Calculated properties

We ran RPBE on BaPbTi2O6 (space group P4/mmm) (on the lattice of SrPbTi2O6) (remark: doubtful) and found that its effective mass of electrons is 0.65 m_e. We ran DFT-LDA on SnPtS4 (space group C2/m) (+3% biaxial strain in the (001) plane, other dimensions held) and found that its effective mass of electrons is 0.42 m_e. When Sc3InGaN5 (space group Cm) is calculated with DFT (PBE), the effective mass of electrons is 0.46 m_e. When TaNbO5 (space group P2/m) (+2.25% shear strain between [010] and [100]) is calculated with DFT (PBEsol), the effective mass of electrons is 0.44 m_e. We ran revPBE on aluminum orthotantalate (AlTaO₄) (space group No. 115) (remark: doubtful) and found that its effective mass of electrons is 0.83 m_e. We ran DFT (PBE) on Al₂TaNbO₈ (space group No. 8) and found that its effective mass of electrons is 1.55 m_e. We ran optB88-vdW on TiSiC₂ (space group No. 156) (remark: doubtful) and found that its effective mass of electrons is 1.10 m_e. When SrBaTi2O6 (space group Amm2) is calculated with DFT (r2SCAN), the effective mass of electrons is 0.72 m_e. When defect stannite ZnIn2Se4 (space group I-42m) is calculated with DFT (PBE), the effective mass of electrons is 0.11 m_e. When low clinoenstatite magnesium metasilicate (+1.6% biaxial strain in the (010) plane) is calculated with PBE+D3(BJ), the effective mass of electrons is 0.43 m_e. We ran DFT-LDA on Mg₄TeSe₃ (space group No. 160) (-3% biaxial strain in the (0001) plane, other dimensions held) and found that its effective mass of electrons is 0.17 m_e. We ran LAK on ScInGa₂O₆ (space group No. 164) and found that its effective mass of electrons is 0.34 m_e.